Computed values

crystal  symmetry  case  method  remark  result
gaseous NbCl5(C2H4)  -  name: pentachloro(ethylene)niobium  ωB97X-D3(BJ)  -  minimum center–ligand bond length r(Nb–Cl) 2.230 Å; max. central atom-ligand distance d(Nb-Cl) 2.312 Å; center–ligand internuclear distance R(Nb–C) 2.938 Å; smallest C2H4-Nb-Cl angle 78 degrees; largest C2H4-Nb-Cl angle 180 degrees; smallest angle subtended at niobium by two bonded chlorine atoms 89 degrees
HI(ads) → H(ads) + I(ads) on Ir(111) with 5.8 I atoms per nm² preadsorbed  -  in-plane cell area 1.03 nm²  rev-vdW-DF2  -  r(I···H) of the scissile bond in the transition structure 2.16 Å; imaginary frequency of the transition state (magnitude, rigid slab) 282 1/cm; net atomic Bader charges summed over the adsorbate in the transition state -0.31 e; zero-point energy contribution to the forward activation barrier -0.02 eV
2nd TS of Hf-O scission in HfO2 wet etching (etchant H3PO4, water solvent, cluster model Hf(OH)3-OHf(OH)3)  -  2 further explicit waters, etchant at 1 mol/L, a path on which the metal first binds the new group; at this point: H transfer  B3LYP-D4/C-PCM  -  Hf–O distance to the leaving group 2.017 Å; absolute value of the imaginary frequency 572 1/cm
gaseous NbF5(SMe2)⁻  -  doublet, anion of: (dimethyl sulfide)pentafluoroniobium  ωB97X-D3(BJ)  -  minimum center–ligand bond length r(Nb–F) 1.922 Å; max. central atom-ligand distance d(Nb-F) 2.015 Å; Nb–S distance 2.729 Å; smallest angle subtended at niobium by two bonded fluorine atoms 89 degrees; widest angle at niobium between two Nb–F bonds 177 degrees; smallest angle subtended at niobium by its fluorine and sulfur neighbours 78 degrees
silicon vacancy near the interface of SiO2 with the two polar faces of 4H-SiC in model 4  -  6.4 Å from the SiO2/4H-SiC(000-1) interface (C face, interface 2), on the SiC side, site bonded to 4 C  HISS  one site in one model; the same calculation in HSE06 missed its lab check  ε(-1/-2) − E_VBM, 4H-SiC 2.87 eV; ε(-2/-3) − E_VBM, 4H-SiC 3.25 eV
amorphous ternary oxide containing indium and zinc in a mole ratio of 1 to 5  -  O atom (bonded to 4 Zn; 3.10 Å from the defect) at an O vacancy holding two H (charge +2; as one H on metal and a hydroxyl; the missing O was bonded to 4 Zn; nearest metals Zn at 1.7 Å, Zn at 2.0 Å, Zn at 2.2 Å, Zn at 2.6 Å and In at 3.1 Å)  LAK on r2SCAN geometries  such values missed their lab check; a learned potential made the glass; includes a lasting rearrangement of the glass  ¹⁷O quadrupolar coupling constant C_Q 3.05 MHz
monoclinic HfO2  P21/c  Ca substituting for Hf adjacent to N substituting for O, q = +1, S = 1, 3-coordinate O site, mean O–Hf distance 2.08 Å, near-C1 symmetry  DD-PBE0 on HSE06 geometries  -  combined contribution of all calcium atoms to the net spin magnetisation 0.02 electrons; combined contribution of all hafnium atoms to the net spin magnetisation 0.04 electrons; combined contribution of all nitrogen atoms to the net spin magnetisation 1.32 electrons; combined contribution of all oxygen atoms to the net spin magnetisation 0.62 electrons
vitreous Y2O3  -  one H2 molecule, at one cell's bottleneck, in a ring of 4 Y and 4 O atoms, centred 1.95 Å from the nearest atom of the undisturbed glass, closest contact H to O 1.77 Å  transition-state theory on r2SCAN+rVV10  not checked against measurements; a learned potential made the glass; for the intact gas, which may also react with the glass; uncertain by an order of magnitude or more; a real film may be far more permeable  log₁₀[P/(mol m⁻¹ s⁻¹ Pa⁻¹)] (that cell, dilute gas, 25 °C) -26.7; log₁₀[P/(mol m⁻¹ s⁻¹ Pa⁻¹)] (that cell, dilute gas, 200 °C) -21.9; log₁₀[P/(mol m⁻¹ s⁻¹ Pa⁻¹)] (that cell, dilute gas, 400 °C) -19.4
lone Cl ad-atom on Ag(110)  -  -  transition-state theory on RPBE with r2SCAN+rVV10's prefactor  the same calculation in r2SCAN+rVV10 missed its lab check on barriers  hop frequency per pathway in the second easiest direction at 25 °C 6.4e+08 s⁻¹; hop frequency per pathway in the second easiest direction at 100 °C 2e+09 s⁻¹; hop frequency per pathway in the second easiest direction at 250 °C 7.1e+09 s⁻¹
Si2H6* dissociation into SiH3SiH2* and H* on Si-terminated TaSi2(10-12) with 9.2 preadsorbed Cl atoms per nm²  -  in-plane cell area 1.53 nm²  harmonic transition-state theory on RPBE//rev-vdW-DF2  the layer has a lower arrangement that the search missed; the surface itself rearranges; counts from the reactant's rearranged layer; the top may be too high, as its layer is in a higher form than the reactant's; may include a further rebuilding of the surface; the layer is metastable; no saddle was found on the path  log10 of the reactive uptake coefficient at 300 °C, excluding site blocking by the layer -28.2
non-crystalline In–Ga–Zn oxide with [In]:[Ga]:[Zn] = 2:3:1  -  Ga atom (with a share of the trapped electrons; neighbours O at 1.88, 1.90 and 2.01 Å; nearest metal Ga at 2.64 Å; 1.57 Å from the defect) at an O vacancy (charge 0; the missing O was bonded to 1 In and 2 Ga; nearest metals Ga at 1.6 Å, Ga at 1.6 Å, In at 2.3 Å, Ga at 3.5 Å and Ga at 3.8 Å)  HSE06 ΔSCF on r2SCAN geometries  not checked against measurements; a learned potential made the glass  XPS chemical shift ΔEb of the Ga 2p level relative to its mean in the defect-free film 0.09 eV
the reaction Ru(C6H6)(chd)* → Ru(C6H6)* + chd* on Ru(0001) precovered with 7.5 CO per nm²  -  1.59 nm² cell, chd: 1,3-cyclohexadiene  rev-vdW-DF2  this method missed its lab check on clean surfaces' barriers; the barrier may be too high, as the path starts above the reactants' lowest state; the path may rise further; only an estimate, as no saddle converged  forward barrier Ea,fwd, referenced to the adsorbed reactant 2.24 eV
gas-phase ligand-exchange reaction WH2Br3 + SiH4 → WH3Br2 + SiH3Br  -  -  transition-state theory with Eckart tunneling on ωB97M-V//ωB97X-D3(BJ)  not checked against measurements; strong spin-orbit coupling is left out  common logarithm of the limiting high-pressure reaction probability per collision at 100 °C -13.7; common logarithm of the limiting high-pressure reaction probability per collision at 200 °C -11.8; common logarithm of the limiting high-pressure reaction probability per collision at 300 °C -10.6; common logarithm of the limiting high-pressure reaction probability per collision at 400 °C -9.7
diffusion of the pair of substitutional Ti and a vacancy on Si sites along the (114)[1-10] symmetric tilt grain boundary in C11b WSi2  -  -  RPBE  not checked against measurements  migration barrier Em, [1-10] direction 2.11 eV; migration barrier Em, [22-1] direction 4.05 eV; migration barrier along the easiest direction, referenced to bulk 0.93 eV; migration barrier in the easiest direction minus the bulk's, plus the segregation energy -1.63 eV
bare Mo(110) surface  -  band of the antisymmetric deformation of CH3 bonded to two Mo and Pt (the lower in wavenumber of 2 such; one mode per cell) at the reacting site after the step Pt(MeCp)Me3 → Pt(MeCp)Me2* + Me*, in-plane cell area of 1.1 nm²  rev-vdW-DF2  not checked against measurements; other bonds also changed, which the equation doesn't show; the product may have lower forms  infrared intensity I⊥ (per cell, field perpendicular to the surface plane) 0.6 km/mol
monoclinic ZrO2  P21/c  Ru substituting for Zr, charge -1, spin 1/2, about C1 symmetry, nucleus: Ru with 6 O at 1.99 to 2.23 Å, part of the defect and with the most spin  PBEsol on HSE06 geometries  -  ∫(ρ↑ − ρ↓) dV over the atom's Voronoi cell 0.807 electrons
tetragonal SrTiO3  -  Os substituting for Ti, charge -1, spin 1/2, about C4h symmetry, nucleus: O with 2 Ti at 1.92 to 1.99 Å and 2 Sr at 2.66 to 2.71 Å, 4.4 Å from the atom with the most spin, mean of 8 alike  DD-PBE0 on HSE06 geometries  some of the distortion may be the host's own  isotropic part of the ¹⁷O hyperfine tensor -0.29 MHz; anisotropic ¹⁷O hyperfine coupling constant b (A∥ = a + 2b) -0.20 MHz; eQV_zz/h at the ¹⁷O nucleus -0.99 MHz; ∫(ρ↑ − ρ↓) dV over the atom's Voronoi cell 0.000 electrons
zircon-type ZrSiO4  -  Al substituting for Si adjacent to H at an interstitial site, charge -1, spin 1/2, about C1 symmetry, nucleus: Al with 4 O at 1.71 to 1.78 Å, part of the defect, 3.86 Å from the atom with the most spin  PBEsol on HSE06 geometries  this charge is never the stable one  ²⁷Al quadrupolar coupling constant -11.7 MHz; ∫(ρ↑ − ρ↓) dV over the atom's Voronoi cell 0.000 electrons
a-SiO2 with OH:Si = 1:6 (Si36O75H6 cell)  -  reaction Si-O + H2S → Si-SH + H-O of one molecule with one Si-O bond, for cleavage of one 1.61 Å bond selected for a low transition-state energy, where the attacked Si has 4 O neighbors and the departing O has 2 Si neighbors, with an Si–O–Si angle of 140°  PBE0-D3(BJ) on r2SCAN+rVV10 geometries  the glass is a bond-switching model; the highest of 2 saddles  computed supercell bandgap at the Γ point in the transition state 6.39 eV
reaction Rh(MeCp)(chd)* → Rh(chd)* + (MeCp)* on Rh(111) precovered with 5.7 NH per nm²  -  1.57 nm² cell, chd: 1,3-cyclohexadiene  RPBE//rev-vdW-DF2  the barrier may be far too high, as the path may not begin at the reactant's lowest pose; the clean surface's value is doubtful; DFT didn't follow the whole path; it binds differently on the clean surface  transition-state energy relative to that on the clean surface, both referenced to the gas phase 1.89 eV
CH3 on CoSi(100) with mixed Co/Si termination and an iPr-dad precoverage of 0.6 per nm²  -  1.56 nm² cell, iPr-dad: 1,4-diisopropyl-1,4-diazabutadiene  optB88-vdW//rev-vdW-DF2  the same calculation in rev-vdW-DF2 missed its lab check on clean surfaces  E_ads (negative if bound) -2.26 eV
Si  -  substitutional Au adjacent to substitutional Sn, charge +1, spin 1, about C3v symmetry, nucleus: Si with 3 Si at 2.34 to 2.37 Å and 1 Sn at 2.54 Å, 4.24 Å from the atom with the most spin, mean of 3 alike  hybrid DFT (HSE06)  the ground state is unsure; the isotropic part lacks core polarization  ²⁹Si A-tensor principal component of least magnitude -0.77 MHz; ²⁹Si A-tensor principal component of second-largest magnitude -0.95 MHz; ²⁹Si A-tensor eigenvalue of greatest magnitude -5.72 MHz
ordered Hf0.5Zr0.5O2  Pc  C substituting for O adjacent to F substituting for O, polar orthorhombic phase, Hf and Zr in alternate (001) planes, charge 0, spin 1/2, on the O site with 1 Hf and 2 Zr at a mean 2.11 Å and the O site with 2 Hf and 2 Zr at a mean 2.19 Å, about C1 symmetry, nucleus: F with 2 Zr at 2.20 to 2.28 Å, 1 Hf at 2.26 Å and 1 O at 2.44 Å, part of the defect, 2.82 Å from the atom with the most spin  DD-PBE0 on HSE06 geometries  this charge is never the stable one  a_iso(¹⁹F) -4.48 MHz; anisotropic ¹⁹F hyperfine constant b (A∥ = a + 2b) 2.57 MHz; ∫(ρ↑ − ρ↓) dV over the atom's Voronoi cell 0.001 electrons
TaB2  P6/mmm  Zn on Ta's site  DFT (r2SCAN)  not checked against measurements; the ideal crystal is unstable in this method  dissolution energy of Zn with elemental bulk Zn and Ta as reference states 2.70 eV